Computed values

Formula  Symmetry  System  Theory  Remark  Result
gaseous Cu(OMe)2  -  name: dimethoxocopper  binary-encounter-Bethe (BEB) theory on Hartree-Fock orbitals with an ωB97M-V threshold  not checked against measurements; its ionization threshold is unsure  10 eV total electron ionisation (EI) cross-section 0.0558 Å²; 12 eV total electron ionisation (EI) cross-section 0.252 Å²; 15 eV total electron ionisation (EI) cross-section 1.10 Å²
O vacancy near the Al2O3/As-terminated GaAs(001) interface  -  4.0 Å into the amorphous Al2O3 from interface 1, the upper As-terminated (001) face of GaAs against Al2O3, at a site bonded to 3 Al  DFT-HSE06  one site in one model; a metastable level; not converged with the cell's size; a lower structure may be missing; this method missed its lab check; includes rebonding  ΔQ (+2/+1) 9.9 amu^½ Å
amorphous ternary oxide containing indium and gallium in a mole ratio of 2 to 1  -  O atom (neighbours Ga at 1.81 Å (which has 4 O), In at 2.13 Å (5 O), In at 2.15 Å (7 O); 2.25 Å from the defect) at an O vacancy (charge +2; the missing O was bonded to 2 In and 2 Ga; nearest metals Ga at 2.2 Å, In at 2.6 Å, In at 2.7 Å, Ga at 2.7 Å and Ga at 3.4 Å), 1 eV broadening, energy scale calibrated to ZnO's measured peak  r2SCAN with a full core hole  not checked against measurements; a learned potential made the glass  O K-edge absorption intensity at the top of peak 1 of 2 (as a cross section) 1.06 Mb; peak absorption cross section at the oxygen K edge (2nd peak out of 2) 0.74 Mb
non-crystalline In–Ga–Zn oxide with [In]:[Ga]:[Zn] = 3:2:1  -  Zn atom (bonded to 5 O; 3.92 Å from the defect) at an O vacancy (charge 0; the missing O was bonded to 1 In, 2 Ga and 1 Zn; nearest metals Ga at 1.8 Å, In at 1.8 Å, Zn at 2.5 Å, Ga at 2.5 Å and Ga at 3.5 Å)  HSE06 on r2SCAN geometries  such values missed their lab check; a learned potential made the glass  electric quadrupole interaction constant C_Q(⁶⁷Zn) 11.4 MHz
Ca2 Cd1 Pt2  Immm  -  DFT-HSE06  not checked against measurements  G/A (ballistic) across (001) 0.376 ×10¹⁵ S/m²; G/A (ballistic) across (100) 0.571 ×10¹⁵ S/m²; G/A (ballistic) across (010) 0.523 ×10¹⁵ S/m²; G/A (ballistic) across (110) 0.569 ×10¹⁵ S/m²; G/A (ballistic) across (101) 0.569 ×10¹⁵ S/m²; G/A (ballistic) across (011) 0.494 ×10¹⁵ S/m²
Ir(111), with a quarter layer of O in fcc hollows (2×2)  -  Si atom (bonded to 3 H and N) of intact adsorbed SiH3(NEt2), coverage 0.98 per nm²  r2SCAN+rVV10  at best metastable, as a reacted form is lower  shortest Si–H bond length 1.48 Å; distance from Si to its farthest bonded H neighbor 1.49 Å; Si–N bond length 1.75 Å; perpendicular height above the outermost heavy atom of the adsorbate-free substrate 2.7 Å
reaction Si2H6* → SiH3SiH2* + H* on Si-terminated tetragonal MoSi2(112) precovered with 3.6 (Cp) per nm²  -  1.65 nm² cell  RPBE//rev-vdW-DF2  the layer rearranges into a higher form than its reference, and a lower one may exist; the search may have missed a lower arrangement of the layer; the reactant is unbound in this method, so this means little  activation barrier relative to the adsorbed reactant 1.57 eV
AlAs  F-43m  recoiling As atom, bonded to 4 Al, 144-atom cell at 0 K, kicked about 3° off [111], 68° from pointing at a bonded neighbour, on a line that passes 2.1 Å from the Al atom 4.2 Å ahead, one trajectory after a recoil of 14.3 eV  PBEsol on r2SCAN geometries  not checked against measurements  stored energy of the relaxed damage 4.40 eV
lone Ru adatom on bare anatase TiO2(101)  -  -  transition-state theory on rev-vdW-DF2  the same calculation in r2SCAN+rVV10 missed its lab check on barriers; the search for paths was incomplete; a saddle lies slightly off the traced path; it lies within the top layers, so is no ordinary adatom; assumes that the spin changes freely along the path; the prefactor is assumed, and may be tenfold off  hopping rate per path in the second easiest direction at 25 °C 1.9e-19 s⁻¹; hopping rate per path in the second easiest direction at 100 °C 5e-13 s⁻¹; hopping rate per path in the second easiest direction at 250 °C 1.2e-05 s⁻¹; hopping rate per path in the second easiest direction at 400 °C 0.15 s⁻¹
amorphous In-Ga-Zn oxide (In:Ga:Zn = 2:3:1)  -  In atom (bonded to 7 O; to 6 O without the defect; 4.00 Å from the defect) at interstitial H (charge -1; as H on metal; nearest metals Ga at 1.9 Å, In at 1.9 Å, Ga at 3.0 Å, Ga at 3.2 Å and Ga at 3.3 Å)  HSE06 on r2SCAN geometries  such values missed their lab check, which had only other elements; a learned potential made the glass; usually not the lowest form at this charge  ¹¹⁵In NMR quadrupolar coupling parameter C_Q -154 MHz
amorphous ternary oxide containing gallium and zinc in a mole ratio of 5 to 1  -  O atom (bonded to 2 Ga and 1 Zn; 3.68 Å from the defect) at interstitial H (charge -1; as a hydroxyl; nearest metals Zn at 2.5 Å, Ga at 2.5 Å, Ga at 2.5 Å, Ga at 2.6 Å and Ga at 2.8 Å)  DFT-r2SCAN  such values missed their lab check; a learned potential made the glass; metals trap two of the electrons; includes a lasting rearrangement of the glass  C_Q (e²qQ/h) of ¹⁷O 6.33 MHz; quadrupolar asymmetry parameter ηQ 0.15
polar o-phase (Pca21) ZrO2 (011) film with 8 layers of metal ions and vacuum on both sides  -  polar axis c, with 4 H2O taken up on each face and 1 × (H⁺ taken off on the positive face and H⁺ added on the negative face) per 38 Å² cell  LDA on r2SCAN+rVV10 geometries  not checked against measurements; the bare film is only metastable  reaction energy per cell of the bare film taking up H2O (negative when exothermic) -13.125 eV
gas-phase formation of Ta(CH3O)3(OH)2 and CH3OH from Ta(CH3O)4(OH) and H2O by protonolysis  -  -  ωB97M-V//ωB97X-D3(BJ)  -  κ_Eckart (highest TS, 100 °C) 1; κ_Eckart (highest TS, 200 °C) 1; κ_Eckart (highest TS, 300 °C) 1; κ_Eckart (highest TS, 400 °C) 1
an extra Co atom in amorphous TiSi2O6  -  mean over cells' lowest sites  HSE06 on r2SCAN geometries  not checked against measurements; a learned potential made the glass  E(3+/2+) - E_VBM 0.52 eV
extra O atom at an interstitial site near the amorphous HfO2/amorphous SiO2 interface  -  1.0 Å into the amorphous HfO2 from interface 2, bonded to 2 Hf + 1 O at charge +2, bonded to 2 Hf + 1 Si at charge -2  DFT-HSE06  one site in one model; the defect moves or rebonds away from this site; not converged with the cell's size; this method missed its lab check  effective correlation energy U for defect charge q = -1 -0.73 eV
CaMgSi2O6 (amorphous)  -  reaction Ca-O + HF → Ca-F + H-O of one molecule with one Ca-O bond, at one 2.43 Å bond picked as typical, with the attacked Ca bonded to 7 O, and the leaving O to 1 Si and 3 Ca at angles of 105°, 110° and 117° to the bond  r2SCAN+rVV10  this method missed its lab check on reaction energies; a learned potential made the glass; other bonds change too; the search is unsure in glasses with a metal  ΔEr with respect to the isolated gas molecule and the empty glass host (exothermic if < 0) -0.25 eV